Simulation summary

When gaseous CoS2⁺ (quintet, rearranged, cation of: cobalt disulfide) is calculated with ωB97X-D3(BJ) (remark: a ground state's spin is unsure), the ω_harm (mode 1 of 3, numbered by increasing wavenumber) is 293 cm^-1, the ω_harm (mode 2 of 3, numbered by increasing wavenumber) is 314 cm^-1 and the ω_harm (mode 3 of 3, numbered by increasing wavenumber) is 654 cm^-1.

We ran r2SCAN on the fcc Rh(111) / about 10 Å of melt-quenched Ta3SiN2 / fcc Rh(111) junction (the lowest in energy of 3 small samples, listed from the bottom up, close-packed rows parallel, the two leads aligned) (remark: this method missed its lab check; a learned potential made the glass; the parted faces rebuild) and found that its W_sep (relaxed) at the weakest rigid cut is 3.44 J m-2.

We ran r²SCAN + spin-orbit coupling on yttrium nickel silicide (YNi4Si) in Cmmm (at the r2SCAN equilibrium geometry, lattice constants ordered c < a < b) and found that its ballistic conductance per unit area across the (111) plane is 0.658 ×10¹⁵ S/m².

We ran one-shot HSE06 on r²SCAN+rVV10 orbitals and geometries on a free-standing HfO2 slab (parent phase: polar orthorhombic Pca21, orientation: (101), cation layers: 8) (polar axis c, positive face has 1 O swapped out for N and negative face gains an equal number of H⁺ per 36 Å² cell) (remark: not checked against measurements; sensitive to the arrangement of H) and found that its ΔIP vs. bare film (bulk VBM reference, mean of both surfaces) is -0.32 eV.

We ran r²SCAN + Boltzmann transport with a constant relaxation time on Pd5Bi2 intermetallic in C2/m (structure optimized with r2SCAN, axes chosen so that a > c > b) (remark: this method missed its lab check on Hall coefficients for a constant mean free path) and found that its directionally averaged low-field Hall coefficient R_0 at T = 295 K is 0.704 ×10⁻¹⁰ m³/C.

We ran LDA on a rutile cell of 8 TiO2 formula units in which 1 Al and 1 Ta occupy Ti sites (lowest-energy site configuration examined, film of (110) orientation biaxially strained to +2%, P1 space group, axes as in ideal rutile with b ≥ a) (remark: not checked against measurements; for one orientation of the dopants; the cell is polar, so this may be a frozen ferroelectric's response; undoped rutile TiO2 comes out much too soft; includes local shifts around the defects) and found that its ionic polarization calculated from formal charges is 12.2 μC cm⁻².

When substitutional Co (Co_{C}) in carbon in Fd-3m is calculated with r2SCAN, the number of unpaired electrons in the +1 charge state is 0.0, the number of unpaired electrons in the 0 charge state is 1, the number of unpaired electrons in the -2 charge state is 3, the local magnetic moment on the Co atom in charge state 0, within its PAW sphere is 0.55 μ_B and the local magnetic moment on the Co atom in charge state -2, within its PAW sphere is 1.79 μ_B.

We ran HSE06 ΔSCF on r²SCAN+rVV10 geometries on a C atom (in C12H31N4W; bonded to 3 H and N; 0.9 Å above the adsorbate-free surface's top heavy atom) of reacted W(NtBu)2(NMe2)2 (turned into C12H31N4W (with H from the slab, on O)) on amorphous Al2O3 with 7.2 OH per nm² (coverage 0.45 per nm²) (remark: its lab check passed, but had no case like this; one small patch, and a learned potential made the glass; the surface is metastable, as it has a lower form; other products may be lower) and found that its BE(C 1s) relative to E_vac of the surface prior to adsorption (single-line experimental calibration) is 291.59 eV.

We ran ωB97M-V//r²SCAN+rVV10 on GaMe3 adsorbed on bare rutile TiO2(110) (coverage 0.87 per nm², intact) (remark: not checked against measurements; depends on the slab's thickness; at best metastable, as a reacted form is lower in r2SCAN+rVV10) and found that its ΔE_ads (negative means binding) is -0.89 eV.

We ran rev-vdW-DF2//r²SCAN+rVV10 on the reaction Ru(EtCp)2 → C14H17Ru* + H* (by C-H scission; Ru(EtCp)2 = bis(ethylcyclopentadienyl)ruthenium) at a full inhibitor layer of acetylacetone (enol) (bound by Hacac → C5H7O2* + ½ H2; 3.3 per nm²), less one molecule per cell, on clean (110) facet of Mo (1.54 nm² periodic slab model) (remark: not checked against measurements; an unconfirmed saddle) and found that its transition-state level, with the zero of energy at the separated reactants is 1.00 eV, its E_a from the adsorbed state is 1.73 eV and its shift of the transition-state energy by the inhibitor, inhibited less uninhibited surface, each at its best site is 3.70 eV.

We ran scalar-relativistic r²SCAN on an isolated neutral O–F atom pair (lowest-energy spin-unrestricted solution found) (remark: the basis may hold a barely bound electron too tightly) and found that its expectation value of the total spin-squared operator S² at r = 0.7 Å is 0.80.

We ran HSE06-D3(BJ)//r²SCAN+rVV10 on the etch step (*Si)SiH2(OH) + HF(g) + H2O(g) → *SiH + H2O(g) + SiH2F(OH)(g) (HF breaking the last Si-Si back bond, with H2O as the proton's relay) on Si(111) with every top Si atom bearing a single H (in-plane supercell area: 1.15 nm2) (remark: r2SCAN+rVV10 missed its lab check on barriers) and found that its intrinsic activation energy (relative to the adsorbed reactant) is 1.34 eV, its relative energy of the transition state, with the separated reactants as zero is 0.43 eV and its reverse barrier height referenced to the adsorbed products is 1.91 eV.